Calculated properties

formula  symmetry  system  theory  remark  isotropic ²⁷Al HFCC [MHz]  ²⁷Al dipolar hyperfine coupling b (A$_∥$ = a$_{iso}$ + 2b) [MHz]
α-Al2O3  R-3c  Ca on Al's site next to a vacancy of Al, charge -3, spin 1/2, about C1 symmetry, nucleus: Al with 6 O at 1.79 to 1.99 Å, 1.79 Å from the atom with the most spin  PBEsol on HSE06 geometries  the isotropic part lacks core polarization  -15.6  1.21
wurtzite aluminum nitride  -  Ti-Sc pair (TiAl–ScAl), charge 0, spin 1/2, about Cs symmetry, nucleus: Al with 4 N at 1.87 to 1.89 Å, 3.23 Å from the atom with the most spin, mean of 2 alike  PBEsol on HSE06 geometries  the isotropic part lacks core polarization  2.77  0.53